Computed values

Within PET-OMat-S (machine-learned potential), tetragonal CaAuZn3 (No. 107) is found to have an elastic constant C44 of 18.80 GPa, a Poisson's ratio (Hill average) of 0.401, a longitudinal speed of sound in a polycrystal of 3.242 km/s, a transverse speed of sound in a polycrystal of 1.320 km/s and an elastic Debye temperature of 163.9 K.